DFT results

reaction of SiH$_2$Br$_2$ with H$_2$ to form SiH$_3$Br and HBr in the gas phase
functional: ωB97X-D3(BJ)
bond length r(Si–Br) (reactant 1, reacting bond): 2.20 Å
Mayer bond order of the reacting Si-Br bond in the first reactant: 1.18
q(Si) (Hirshfeld, reactant 1): 0.30 e
interatomic distance of the second reactant's H–H bond involved in the reaction: 0.76 Å
Mayer bond order of the reacting H–H bond in the second reactant: 1.00

pre-reaction complex of the gas-phase ligand exchange SiH$_3$Br + AlH$_3$ → SiH$_4$ + AlH$_2$Br, singlet
functional: ωB97X-D3(BJ)
r_Si–Br (bond cleaved in the reaction): 2.26 Å
Mayer bond order of the Si–Br bond broken in the reaction: 0.98
r_Al–H (bond cleaved in the reaction): 1.60 Å
Mayer bond order of the Al–H bond broken in the reaction: 0.91
silicon–hydrogen distance for the bond that the reaction forms: 2.87 Å
Mayer bond order (MBO) of the Si–H bond created during the reaction: 0.04

reaction of SiHCl$_3$ with HBr to form SiHBrCl$_2$ and HCl in the gas phase
functional: ωB97X-D3(BJ)
d(Si–Br) of the new bond in the first product: 2.19 Å
MBO(Si–Br) for the new bond in the first product: 1.21
Hirshfeld atomic charge of silicon in product 1: 0.33 e
H–Cl internuclear separation for the new bond in the second-listed product: 1.28 Å
MBO(H–Cl) for the new bond in the second product: 0.99

product complex (PC) for the silylation TaBr$_5$(g) + Si$_2$Cl$_6$(g) → Ta(SiCl$_3$)Br$_4$(g) + SiBrCl$_3$(g), singlet
functional: ωB97X-D3(BJ)
silicon–bromine distance for the bond that the reaction forms: 2.18 Å
Mayer bond order (MBO) of the Si–Br bond created during the reaction: 1.22